Computed values

LaScGa<sub>2</sub>O<sub>6</sub> (P4/mmm, no. 123); SevenNet-0 (machine-learned potential); formation energy per atom -2.35 eV/atom